Calculated properties

formula; space group; case; functional; remark; result
palladium titanium oxide (PdTi9O20); No. 82; (121) face, on: cation; r2SCAN+U; -; "energy change upon H2O adsorption on a metal or metalloid ion -1.36 eV; energy change upon NH3 adsorption on a metal or metalloid ion -2.07 eV; E_ads(H2O) − E_ads(NH3) on a metal or metalloid ion 0.70 eV"
Zr3Mo4Ge2Si2; No. 71; -; DFT-r2SCAN; -; compression modulus 179 GPa
Rb7Ce3GdMnS12; No. 5; -; r2SCAN+rVV10; -; cell volume per atom 28 A^3/atom
silver indium vanadium oxide (AgInV2O7); No. 5; -; DFT-HSE06; -; heat of formation -2.0 eV atom⁻¹
Ga(OH)F2; Pnma; -; DFT-r2SCAN; -; heat of formation -2.2 eV atom⁻¹
Sn12Ge3IrO31F; No. 42; -; DFT-HSE06; -; "calculated SOC-corrected band gap 0.80 eV; ρ_calc 7.08 g/cm³; decomposition energy ΔE_d (compound minus competing phases) 56 meV per atom"
Fe-Ni-Al compound Fe2Ni3Al; No. 63; -; DFT-r2SCAN; -; heat of formation -0.3 eV atom⁻¹
barium lead sulfide (BaPbS2); No. 166; -; derived from a search for surface states (r2SCAN+rVV10); may differ on a face or cut of like energy; fraction of the bulk semilocal band gap retained at the surface 100 %